Simulation summary

Compound, Symmetry, Functional, Magnetic moment [Bohr magnetons per atom]
ThRhAu, P4/nmm, DFT-PBE, 0.00
AgNO2, #44, r²SCAN+rVV10, 0.00
Zn2InAsSe2, P3m1, r²SCAN+rVV10, 0.00
potassium copper selenide KCu8Se2, #65, DFT-PBEsol, 0.00
intermetallic Mg2NiZn3, #194, DFT-r2SCAN, 0.00
Fe2P-type Pt2Ge, #189, DFT-r2SCAN, 0.00
monoclinic CrS, -, DFT-r2SCAN, 0.00
ThTeSeI2, #12, vdW-DF3-opt2, 0.00
gallium molybdenum telluride GaMo3Te3, #176, r²SCAN+rVV10, 0.00
Pb(OH)2, #15, r²SCAN+rVV10, 0.00
ordered In0.5Ga0.5Te, #140, HSE06+D3, 0.00
magnesium platinum antimonide Mg2PtSb, #225, DFT-r2SCAN, 0.00
rock-salt SnAs, Fm-3m, DFT-r2SCAN, 0.00
zirconium titanium telluride Zr4TiTe4, #87, DFT (LDA), 0.00
titanium ruthenium hydride TiRuH, #123, DFT-r2SCAN, 0.00
radium lead arsenide RaPb2As2, #166, r²SCAN+rVV10, 0.00